Computed values

r2SCAN predicts that Mo on the Si site at the coincidence interface between tetragonal MoSi2(110) and Ti-terminated TiN(111) (Γ = 1/0.71 nm⁻² (antisite atoms), 4:9 surface-cell registry, azimuthal rotation 0.1°, TiN strained 0.9% and 0.6%) (remark: not checked against measurements; an idealized interface, with no sites tried inside the TiN; the conductor would break within itself first) has a free-surface segregation energy from a substitutional site in bulk MoSi2 (negative if bound) (antisite atom on the TiN fracture surface) of -0.57 eV.